{"compound": "CsRh3O6", "space_group": "Cmcm", "method": "r2SCAN", "formation energy from the elements [eV atom⁻¹]": -1.1}
{"compound": "Zr4N5", "space_group": "P21/m", "method": "r2SCAN", "formation energy from the elements [eV atom⁻¹]": -1.8}
{"compound": "cubic antiperovskite Mg3SbN", "method": "r²SCANh", "formation energy from the elements [eV atom⁻¹]": -0.8}
{"compound": "Cu2ZnSiSe3S", "space_group": "Cm", "method": "r2SCAN", "formation energy from the elements [eV atom⁻¹]": -0.5}
{"compound": "Li2ThI6", "space_group": "P-31c", "method": "r²SCAN+rVV10", "formation energy from the elements [eV atom⁻¹]": -1.4}
{"compound": "MgSi2B12", "space_group": "C2/m", "method": "r2SCAN", "formation energy from the elements [eV atom⁻¹]": -0.1}
{"compound": "Be2SiC2", "space_group": "P-4m2", "method": "r2SCAN", "formation energy from the elements [eV atom⁻¹]": -0.3}
{"compound": "Tb3Cu3AlSi2", "space_group": "Cmc21", "method": "r2SCAN", "formation energy from the elements [eV atom⁻¹]": -0.6}
{"compound": "Nb2Fe3Al", "space_group": "P6_3/mmc", "method": "r2SCAN", "formation energy from the elements [eV atom⁻¹]": -0.2}
{"compound": "ZrVIr", "space_group": "Amm2", "method": "r2SCAN", "formation energy from the elements [eV atom⁻¹]": -0.7}
{"compound": "UCo3B2", "space_group": "P6/mmm", "method": "r2SCAN", "formation energy from the elements [eV atom⁻¹]": -0.4}
{"compound": "MgAg6Al2", "space_group": "P-3m1", "method": "r2SCAN", "formation energy from the elements [eV atom⁻¹]": 0.0}
{"compound": "Na2AgAs", "space_group": "Cmcm", "method": "r²SCAN+rVV10", "formation energy from the elements [eV atom⁻¹]": -0.5}
{"compound": "CsOs16Si14Sb2", "space_group": "I4/mmm", "method": "r2SCAN", "formation energy from the elements [eV atom⁻¹]": -0.3}
{"compound": "YAsS", "space_group": "Pnma", "method": "r2SCAN", "formation energy from the elements [eV atom⁻¹]": -1.8}
{"compound": "La5Au2Bi3Sb2", "space_group": "I4/mmm", "method": "r²SCAN+D4", "formation energy from the elements [eV atom⁻¹]": -1.1}